HCN adsorbed on Si-terminated hexagonal MoSi2(10-11)
functional: rev-vdW-DF2
remark: this method missed its lab check on binding energies
G_ads (harmonic), 10 Pa, 200 °C: -0.76 eV
G_ads (harmonic), 10 Pa, 300 °C: -0.49 eV
G_ads (harmonic), 10 Pa, 400 °C: -0.22 eV

SiI3CH3 adsorbed on Si-terminated PtSi(011) (axes b < a < c)
functional: rev-vdW-DF2
remark: this method missed its lab check on binding energies
G_ads (harmonic), 10 Pa, 200 °C: 0.67 eV
G_ads (harmonic), 10 Pa, 300 °C: 0.94 eV
G_ads (harmonic), 10 Pa, 400 °C: 1.20 eV

NHCHCHNH adsorbed on Al/Ni-terminated NiAl(110)
functional: optB88-vdW//rev-vdW-DF2
remark: the same calculation in rev-vdW-DF2 missed its lab check on binding energies
G_ads (harmonic), 10 Pa, 200 °C: -0.77 eV
G_ads (harmonic), 10 Pa, 300 °C: -0.47 eV
G_ads (harmonic), 10 Pa, 400 °C: -0.17 eV

CH3NCH2 adsorbate on Mo(111)
functional: RPBE//rev-vdW-DF2
remark: the same calculation in rev-vdW-DF2 missed its lab check on binding energies
G_ads (harmonic), 10 Pa, 200 °C: -0.01 eV
G_ads (harmonic), 10 Pa, 300 °C: 0.26 eV
G_ads (harmonic), 10 Pa, 400 °C: 0.52 eV